First-principles data

formula  symmetry  system  theory  work function [eV]
trigonal NiCo2SiGe  P3m1, no. 156  (11-20) surface plane, 5.7 Å slab  DFT (PBEsol)  4.9